First-principles data

CuCaSb [P6$_{3}$/mmc], neutral Vac$_\text{Sb}$, 24-atom supercell, elemental reference states by TPSS (remark: doubtful: it includes the strain energy of another functional's geometry) => formation energy 3.42 eV